First-principles data

rhombohedral Rh₄AlGe₃ in R3, #146; DFT-r2SCAN; mass density: 9.66 g cm⁻³; energy relative to the most stable decomposition products: 84 meV/atom; cohesive energy: 5.25 eV/atom; electronic DOS g(EF): 0.63 per eV per atom
tetragonal Cu₂BeGeS₄ in I4̄, #82; DFT-HSE06; calculated band gap Eg: 2.36 eV
orthorhombic DyPdCd₂ in Cmcm, #63; DFT-r2SCAN; mass density: 9.60 g cm⁻³; energy relative to the most stable decomposition products: -28 meV/atom; electronic DOS g(EF): 0.39 per eV per atom
orthorhombic Al₅As₃S₃(010) in Pmm2, #25; the study of adsorption in HSE06 (starting from r2SCAN's structures); S adsorption energy (HSE06): 0.00 eV
MoTe6O6F30 in P-1; r2SCAN+rVV10; ΔEf: -2.09 eV/atom
trigonal VMoC in P3m1, #156, B interstitial; DFT-r2SCAN (remark: with one C atom pushed out of its site); binding energy of a single interstitial B atom: 0.00 eV; lattice volume expansion due to a single boron interstitial: 4.2 Å³
trigonal FeCo₄Ga in P3m1, #156, elements: metals; DFT-r2SCAN; E_form of the lowest-energy stoichiometric antisite pair: -0.14 eV
Mo2GaC MAX phase in P63/mmc, interstitial Fe; DFT-r2SCAN; lattice volume expansion due to a single iron interstitial: 8.9 Å³; Fe-induced change in net cell magnetic moment (one atom added): 2.15 Bohr magnetons